First-principles data

formula  system  method  remark  result
Si on Hf's site near the interface of HfO2/SiO2 on Si(001)  4.5 Å into the amorphous HfO2 from interface 3, the second interface of SiO2 with HfO2, at a site bonded to 7 O, Fermi level at the VBM of Si, against Si and hcp Hf  HISS  one site in one model; includes a wider rearrangement of the stack; not converged with the cell's size; a hybrid's energy for a metal is a doubtful reference; not checked against measurements  formation energy (charge 0) 3.32 eV
extra O atom at an interstitial site near the amorphous ZrO₂/amorphous Al₂O₃ interface  d = 4.9 Å into a-Al₂O₃ (interface 1), coordination 2 Al + 1 O for charge +2 and 4 Al for charge -2, Fermi level at the a-ZrO₂ valence-band maximum, μ from O₂ molecules  r2SCAN  one site in one model; includes a wider rearrangement of the stack; not checked against measurements  formation energy (charge -2) 3.28 eV
CH2CCHC adsorbed on Si-terminated HfSi(210) (axes b < c < a)  -  r2SCAN+rVV10//rev-vdW-DF2  the same calculation in rev-vdW-DF2 missed its lab check  formation energy (against CH4(g) and H2(g)) 4.80 eV
extra O atom at an interstitial site near the amorphous HfO₂/amorphous InGa₃Zn₂O₈ interface  6.3 Å into the amorphous InGa3Zn2O8 from interface 1, bonded to 1 Ga + 1 O at charge +1, bonded to 1 Ga + 1 In + 2 Zn at charge -2, Fermi level at the VBM of amorphous InGa3Zn2O8, against O2 molecules  HISS  one site in one model; not checked against measurements  formation energy (charge +1) -1.13 eV; formation energy (charge 0) 0.57 eV
an O vacancy holding one H in amorphous In-Si oxide (In:Si = 5:1)  mean over sites, Fermi level at the conduction band minimum, against ½O2 and ½H2  r2SCAN  a learned potential made the glass; not checked against measurements; some of its traps are shallow in r2SCAN, and may ionise in a larger cell; at some sites another trap is over 1 eV lower  formation energy (charge -1) 5.29 eV
SiH₂I adsorbed on the Ni/Si-terminated (111) surface of NiSi at an acetylacetonate precoverage of 1.9 nm⁻²  1.54 nm² cell, acac: acetylacetonate  RPBE//rev-vdW-DF2  the same calculation in rev-vdW-DF2 missed its lab check on clean surfaces  formation energy (against SiH4(g), HI(g) and H2(g)) -0.68 eV
an O vacancy near the interface of Al2SiO5 on GaN(0001)  3.3 Å into the amorphous Al2SiO5 from interface 2, the N face, (000-1), of GaN against Al2SiO5, at a site bonded to 1 Al + 1 Si, Fermi level at the VBM of GaN, against O2 molecules  HISS  one site in one model; a nearby site is lower; a lower state of another sort isn't counted; not checked against measurements  formation energy (charge +1) 3.86 eV
oxygen vacancy (V_O) in the vicinity of the β-Ga₂O₃(2̄01)/amorphous Al₂O₃ interface  3.7 Å into the amorphous Al2O3 from interface 1, at a site bonded to 3 Al, Fermi level at the VBM of β-Ga2O3, against O2 molecules  HISS  one site in one model; a lower structure may be missing; not checked against measurements  formation energy (charge +2) -2.86 eV